| Compound | Case | Method | Remark | Result |
|---|---|---|---|---|
| AlH(CH3)I adsorbed on Al/Cu-terminated θ-CuAl2(101) | - | r2SCAN+rVV10//rev-vdW-DF2 | the same calculation in rev-vdW-DF2 missed its lab check | E_ads (negative if bound) -1.95 eV; reaction energy to form it from solid aluminum and gaseous CH₄, HI and H₂ -1.78 eV |
| hexafluorobutadiene adsorbed on fluorinated rutile SnO2(110), with 4.7 terminal F and 4.7 bridging F per nm² | coverage 0.78 per nm², intact | rev-vdW-DF2//r2SCAN+rVV10 | not checked against measurements; the gap nearly closes, so it's sensitive to the cell and method; depends on the slab's thickness | adsorption energy E_ads (negative = exothermic) -0.81 eV |
| AlH3(N(CH3)3) adsorbed on Al-terminated γ-TiAl(110) precovered with 17.5 Al per nm² | 1.37 nm² cell | RPBE//rev-vdW-DF2 | the same calculation in rev-vdW-DF2 missed its lab check on clean surfaces | E_ads (negative if bound) -0.52 eV; change in adsorbate binding energy from the clean surface (positive = weakened, negative = strengthened) 0.51 eV |
| Al(N(CH3)2)2Cl adsorbed on Al/Cu-terminated η2-CuAl(001) (axes b < c < a) | - | r2SCAN+rVV10//rev-vdW-DF2 | the same calculation in rev-vdW-DF2 missed its lab check | E_ads (negative if bound) -3.37 eV; formation energy relative to Al(s), CH₄(g), NH₃(g), HCl(g) and H₂(g) -0.73 eV |
| HBr on fluorinated m-ZrO₂(001) (7.5 bridging F/nm²) | coverage 0.93 per nm², intact | rev-vdW-DF2//r2SCAN+rVV10 | not checked against measurements; at best metastable, as a reacted form is lower in r2SCAN+rVV10 | adsorption energy E_ads (negative = exothermic) -0.47 eV |
| RuCl₂(CO)₃ adsorbed on Ru(0001) with an Si precoverage of 11.8 nm⁻² | 1.02 nm² cell | optB88-vdW//rev-vdW-DF2 | the same calculation in rev-vdW-DF2 missed its lab check on clean surfaces; the surface itself rearranges; an adsorbed state may be short-lived; it may split as it lands; the layer has a lower arrangement that the search missed | E_ads (negative if bound) -3.46 eV; change in adsorbate binding energy from the clean surface (positive = weakened, negative = strengthened) 1.28 eV |
| aniline adsorbed on Ge(111), with one H on each top Ge atom | coverage 0.80 per nm², intact | ωB97M-V//r2SCAN+rVV10 | not checked against measurements | adsorption energy E_ads (negative = exothermic) -0.47 eV |
| Ir(CH₂CHCH₂)₃ on CO-precovered Ir(111) (5.6 CO/nm²) | 1.61 nm² cell | r2SCAN+rVV10//rev-vdW-DF2 | the same calculation in rev-vdW-DF2 missed its lab check on clean surfaces | E_ads (negative if bound) -1.59 eV |
| (1,3-cyclohexadiene)(methylcyclopentadienyl)iridium adsorbed on bare Cu(111) | coverage 0.67 per nm², intact | rev-vdW-DF2 | the same calculation in r2SCAN+rVV10 missed its lab check; partly dissociated, with a bond stretched by over 18% | adsorption energy E_ads (negative = exothermic) -0.79 eV |
| CO on F-terminated Si(111), all top-layer Si dangling bonds capped by F | coverage 0.87 per nm², intact | HSE06-D3//r2SCAN+rVV10 | not checked against measurements; an idealized termination | adsorption energy E_ads (negative = exothermic) -0.10 eV |
| Si₂Cl₆ adsorbed on Si-terminated IrSi(011) (axes b < a < c) precovered with 7.6 Si per nm² | 1.57 nm² cell | optB88-vdW//rev-vdW-DF2 | the same calculation in rev-vdW-DF2 missed its lab check on clean surfaces | E_ads (negative if bound) -0.72 eV; change in adsorbate binding energy from the clean surface (positive = weakened, negative = strengthened) 0.00 eV |
| CH₃CH₂OH adsorbed on Mo(110) with an I precoverage of 5.3 nm⁻² | 1.12 nm² cell | r2SCAN+rVV10//rev-vdW-DF2 | the same calculation in rev-vdW-DF2 missed its lab check on clean surfaces; the layer rearranges into a higher form than its reference, and a lower one may exist | E_ads (negative if bound) -0.97 eV; change in adsorbate binding energy from the clean surface (positive = weakened, negative = strengthened) 0.10 eV |